{"formula": "LiTlO2", "sg": "I41/amd", "xc": "r2SCAN", "computed E_gap [eV]": 0.64}
{"formula": "CaBe2O3", "sg": "Cmc21", "xc": "HSE06", "computed E_gap [eV]": 6.50}
{"formula": "PtSnBr6", "sg": "R-3", "xc": "HSE06", "computed E_gap [eV]": 1.13}
{"formula": "TcP3", "sg": "P21/m", "xc": "r2SCAN", "computed E_gap [eV]": 0.00}
{"formula": "Li3Ag2FeCl8", "sg": "C2/m", "xc": "r²SCAN+U", "computed E_gap [eV]": 0.79}
{"formula": "Cs3ZnICl4", "sg": "I4/mcm", "xc": "HSE06", "computed E_gap [eV]": 5.04}
{"formula": "NaTl-type LiCd", "xc": "PBE", "computed E_gap [eV]": 0.00}
{"formula": "LiAlSiI8", "sg": "P213", "xc": "HSE06", "computed E_gap [eV]": 3.61}
{"formula": "Zr2SnGeTe2", "sg": "P4/nmm", "xc": "r2SCAN", "computed E_gap [eV]": 0.00}
{"formula": "Rb2Mn3Se4", "sg": "Ibam", "xc": "HSE06", "computed E_gap [eV]": 3.28}
{"formula": "GdMgNi4", "sg": "F-43m", "xc": "r2SCAN", "computed E_gap [eV]": 0.00}
{"formula": "sodium hexafluorotantalate", "sg": "Fm-3m", "xc": "r²SCAN0", "computed E_gap [eV]": 10.05}